Simulation summary

hybrid DFT (HSE06) run on ordered AlP0.5Sb0.5 [R3m], same cell size and shape as Ga2PSb finished: theoretical smallest valence-to-conduction band gap at the same k-point = 1.146 eV
DFT (r2SCAN) run on MnLi5 [Cmmm] (remark: not the ground state) finished: min. optical phonon freq. at Γ (imag. as negative) = 151.8 cm^-1
DFT (r2SCAN) run on Cd2HfO4 [C2/m] finished: ΔEf = -2.25 eV atom⁻¹
DFT (PBEsol) run on Ga2BP3 [Imm2] finished: volumetric mass density = 3.994 g/cm³, average nearest-neighbor distance = 2.103 Å, a = 3.588 Å, b = 10.85 Å, lattice parameter c = 5.196 Å, mean Ga-site bond distance (CN = 4) = 2.330 Å
r2SCAN+SOC run on SnPb5Si2 [Amm2] finished: ΔEf = 0.28 eV atom⁻¹
PET-OMat-S (machine-learned potential) run on Nb3MoRu2 [Cmmm] finished: min. optical phonon freq. at Γ (imag. as negative) = 116.2 cm^-1
DFT (r2SCAN) run on LiBeAs [P4/nmm] finished: a = 3.740 Å, lattice parameter c = 6.182 Å, volumetric mass density = 3.491 g/cm³, average nearest-neighbor distance = 2.433 Å; vs measured: a = 3.749, c = 6.219 Å (ZrSiS type, single crystal, X-ray diffraction), density 3.41 g/cm³ (ZrSiS type, single crystal)
SevenNet-0 (machine-learned potential) run on PdNiP [P-62m], same cell size and shape as FeNiP (remark: without LO-TO splitting) finished: maximum zone-center phonon frequency (no LO-TO splitting) = 410 cm^-1
LAK run on ordered Cd0.8Zn0.2S0.8Se0.2 [R3m] (remark: doubtful: it includes the strain energy of another functional's geometry) finished: ΔEf = -0.93 eV atom⁻¹
DFT (r2SCAN) run on γ-molybdenum monocarbide [P-6m2], (10-10)-plane biaxial strain: +3% (remark: without LO-TO splitting) finished: maximum zone-center phonon frequency (no LO-TO splitting) = 562 cm^-1
hybrid DFT (HSE06) run on Ba2O5I [C2] finished: ΔEf = -1.59 eV atom⁻¹
DFT (r2SCAN) run on Mg2CuAlSe4 [I-42m], -1.5% biaxial strain in the (100) plane finished: min. optical phonon freq. at Γ (imag. as negative) = 65.67 cm^-1
hybrid DFT (HSE06) run on CsNaSe [P42/mmc] (remark: without LO-TO splitting) finished: maximum zone-center phonon frequency (no LO-TO splitting) = 136 cm^-1
DFT (PBEsol) run on Si5C [Imm2], at 4.5 GPa (remark: doubtful) finished: λ = 0.223, average distance an electron travels between collisions at 300 K = 11.78 nm
DFT (r2SCAN) run on TmBi2O4I [P4/mmm] finished: ΔEf = -2.05 eV atom⁻¹
DFT (PBEsol) run on YZrPd2Sb2 [P-3m1] finished: mean atomic volume = 20.5 Å³ per atom
DFT (r2SCAN) run on SnZn3Se2STe [Cm] (remark: without LO-TO splitting) finished: maximum zone-center phonon frequency (no LO-TO splitting) = 289 cm^-1
DFT (r2SCAN) run on L12 Pd3Sn, (111)-plane biaxial strain: -0.75% (remark: without LO-TO splitting) finished: maximum zone-center phonon frequency (no LO-TO splitting) = 207 cm^-1
PBEsol+DMFT run on ZrV2TaN4 [P2/m] finished: max. long-lived d moment (PM state) = 1.743 μ_B, largest instantaneous d-electron local moment = 2.313 μ_B
evGW0@r2SCAN run on ordered Cd0.5Zn0.5Sn0.5Ge0.5O2 [Pm] finished: theoretical bandgap energy = 1.62 eV
DFT (r2SCAN) run on ordered Hf0.5Ti0.25Zr0.25N [P2/m] finished: density of states within about 0.2 eV of the Fermi energy = 0.359 states/eV per atom
HISS run on BaAgI2Br [C2] finished: theoretical bandgap energy = 4.36 eV
DFT (r2SCAN) run on ordered HgS0.25Se0.75 [Pmmm] finished: mean atomic volume = 23.0 Å³ per atom
DFT (PBEsol) run on Mn3Pt [Pm-3m] finished: magnetic moment = 0.40 μ_B/atom
DFT (PBEsol) run on Nb4Ni [Fmmm] finished: mean atomic volume = 16.1 Å³ per atom
MACE-MPA-0 (machine-learned potential) run on LaTi2PdAu [I4mm] finished: isotropic shear modulus μ (Hill approximation) = 8.76 GPa, polycrystalline Young's modulus (Hill) = 25.48 GPa, stiffness matrix element C11 = 106.0 GPa, stiffness matrix element C12 = 82.77 GPa, stiffness matrix element C13 = 92.27 GPa, stiffness matrix element C33 = 103.3 GPa
PBEsol0 run on ordered Cd0.5Hg0.5S0.5Te0.5 [Pmm2], (001)-plane biaxial strain: -0.8% (remark: doubtful: the run may have ended in a false, metastable or unconverged electronic or spin state) finished: theoretical bandgap energy = 0.21 eV
DFT (PBEsol) run on Cu2HgSiSTeSe2 [Cm] finished: bulk modulus K = 68 GPa
WC run on chalcopyrite silver aluminum selenide finished: theoretical bandgap energy = 1.12 eV; vs measured: band gap 2.55 eV (chalcopyrite)
DFT (r2SCAN) run on Ba3Sr4O7 [Immm] finished: mean atomic volume = 19.0 Å³ per atom
DFT (r2SCAN) run on rhombohedral barium titanate [R3m], +2.4% biaxial (0001) strain at constant perpendicular cell length finished: theoretical smallest valence-to-conduction band gap at the same k-point = 3.518 eV; vs measured: unstrained BaTiO3 (tetragonal, P4mm): smallest direct gap 3.05 eV (single crystal, 298 K, from k^2 extrapolation, optical absorption edge)
mBEEF run on ordered GaSb0.75P0.25 [P-43m] finished: theoretical smallest valence-to-conduction band gap at the same k-point = 0.368 eV